First-principles data

Task: estimate the r2SCAN+rVV10 shifted to the HSE06 gap result for rhombohedral K2Rb2Sb2Zn (R-3m, rhombohedral).
Answer: static index of refraction (electronic only) 2.34, optical dielectric constant 5.47, 589 nm refractive index 2.92, birefringence in the long-wavelength limit 0.547, birefringence at 589 nm 1.032 and photon energy hν at the 1 per micron onset of direct absorption 2.16 eV